Simulation summary

HISS run on As vacancy close to the In0.5Ga0.5As(110)/Al2O3 interface, d = 7.1 Å from interface 1 on the In0.5Ga0.5As side, upper In0.5Ga0.5As (110) face contacting Al2O3, 2×Ga + 2×In coordination (remark: one site in one model; shallow levels aren't counted) finished: stable charge with the Fermi level at the VBM of In0.5Ga0.5As = 1 e, stable charge with the Fermi level at the CBM of In0.5Ga0.5As = -1 e